an O vacancy near the interface of SiO2 on Si(001), 0.2 Å into the Si from interface 2, at a site bonded to 2 Si by TASK (remark: one site in one model; one charge is only metastable; the same calculation in HSE06 missed its lab check) -> ε(+2/+1) − E_VBM, Si -0.51 eV, ε(+2/0) − E_VBM, Si -1.05 eV, ε(+1/0) − E_VBM, Si -1.60 eV
near-interface V_O in a HfO2/SiO2/Si(001) heterostructure, 2.2 Å into the amorphous SiO2 from interface 4, the lower (001) face of Si against SiO2, at a site bonded to 2 Si by HSE06 hybrid DFT (remark: one site in one model; one charge is only metastable; this method missed its lab check) -> ε(+1/0) − E_VBM, Si -0.41 eV, E_CBM(Si) − ε(+1/0) 1.54 eV, (+1/0) charge transition level above the VBM of amorphous HfO2 2.81 eV, E_CBM(a-HfO2) − ε(+1/0) 2.75 eV, (+1/0) charge transition level above the VBM of amorphous SiO2 3.39 eV, E_CBM(a-SiO2) − ε(+1/0) 4.08 eV
V_O near the Si4O5N2/Si(001) interface, 2.7 Å into the amorphous Si4O5N2 from interface 2, at a site bonded to 2 Si by HISS (remark: one site in one model; one charge is only metastable; the same calculation in HSE06 missed its lab check) -> ε(+1/0) − E_VBM, Si -0.27 eV